Computed values

## NaAgCdS<sub>2</sub> (space group P2/m, #10)
r2SCAN+rVV10 results
volumetric mass density: 4.83 g cm⁻³
signed distance to the hull of all other phases (positive above): 15 meV atom⁻¹
atomisation energy per atom: 3.11 eV per atom

## Ge2 Mn2 Y1 (space group I4/mmm)
PBEsol+DMFT at 600 K with a fixed double counting, paramagnetic results
DMFT spectral gap in the paramagnetic state: 0.0 eV
largest single-axis instantaneous local moment from dynamical mean-field theory: 3.31 Bohr magnetons
max. long-lived local moment m<sub>z</sub> (DMFT, PM phase): 3.02 Bohr magnetons

## Sc<sub>2</sub>Mo (space group P4/nmm, #129)
r²SCAN results
remark: the magnetic order is undecided
maximum local magnetic moment: 0.40 Bohr magnetons
net magnetization: 0.11 T
abs((N_↑ − N_↓)/(N_↑ + N_↓)) at E<sub>F</sub>: 23 %
E(lowest non-FM order) − E(FM): 2 meV per magnetic atom

## LiNbO3-type ZnSnO3 (space group R3c)
r²SCAN results
shear modulus: 84 GPa
Young's modulus: 221 GPa

## As<sub>16</sub>S<sub>17</sub>(100) surface (space group P2, #3)
r2SCAN+rVV10 results
γ<sub>surf</sub>: 0.14 J/m2

## Sr<sub>2</sub>Mn<sub>2</sub>O<sub>5</sub> (space group Pbam, #55)
HSE06 results
calculated direct band gap: 3.27 eV
volumetric mass density: 5.38 g cm⁻³
signed distance to the hull of all other phases (positive above): -25 meV atom⁻¹

## LaCoAl<sub>4</sub> (space group Cmcm, #63)
r²SCAN results
volumetric mass density: 4.61 g cm⁻³
signed distance to the hull of all other phases (positive above): 51 meV atom⁻¹
atomisation energy per atom: 4.29 eV per atom
DOS at the Fermi level: 0.37 per eV per atom
observed: LaCoAl4 (orthorhombic, Pmma): density 4.61 g/cm³

## α-Ga<sub>4</sub>GeO<sub>8</sub> (space group C2/m, #12)
r²SCAN results
volumetric mass density: 5.65 g cm⁻³
signed distance to the hull of all other phases (positive above): 1 meV atom⁻¹
atomisation energy per atom: 4.94 eV per atom